formula  system  method  entropy of reaction at 298 K and 1 bar [J/(mol K)]  ZPE contribution to the enthalpy of reaction [kJ mol⁻¹]
gas-phase abstraction ScCp2Cl + CH3 → ScCp2 + CH3Cl  -  ωB97X-D3(BJ)  9.0  10.4
the gas-phase protolysis RuOClF3 + HCl → RuOCl2F2 + HF  -  ωB97X-D3(BJ)  -2.9  3.9
the gas-phase ligand exchange WH2Cp2 + SiCl4 → WHCp2Cl + SiHCl3  -  ωB97X-D3(BJ)  16.4  2.9
gas-phase protolysis Pt(CH3)2(cod) + HBr → Pt(CH3)(cod)Br + CH4  cod: 1,5-cyclooctadiene  ωB97X-D3(BJ)  -3.4  9.7
gas-phase oxidative addition Cu(hfac) + N2H4 → Cu(hfac)(NH2)2  hfac: hexafluoroacetylacetonate  ωB97X-D3(BJ)  -170.4  0.0
the gas-phase abstraction Rh(C2H4)2(acac) + NH2 → Rh(CH3C(O)CHC(CH2)O)(C2H4)2 + NH3  acac: acetylacetonate  ωB97X-D3(BJ)  0.1  5.2
gas-phase ligand exchange AlH(CH3CH(CH3)O)(CH3) + BH3 → AlH2(CH3CH(CH3)O) + BH2CH3  -  ωB97X-D3(BJ)  18.3  2.0
Ta(CH$_{3}$)$_{3}$Cl$_{2}$ + HCOOH → Ta(HCOO)(CH$_{3}$)$_{2}$Cl$_{2}$ + CH$_{4}$ (gas-phase protonolysis)  -  ωB97X-D3(BJ)  -25.5  -1.0
formation of BCl$_{2}$ and GeH$_{3}$Cl from BCl$_{3}$ and GeH$_{3}$ via gas-phase abstraction  -  ωB97X-D3(BJ)  14.8  3.4
gas-phase reaction Al(CH$_{3}$CH(CH$_{3}$)O)(CH$_{3}$)$_{2}$ + NH$_{2}$ → Al(CH$_{3}$C(CH$_{3}$)O)(CH$_{3}$)$_{2}$ + NH$_{3}$, an abstraction  -  ωB97X-D3(BJ)  3.8  3.3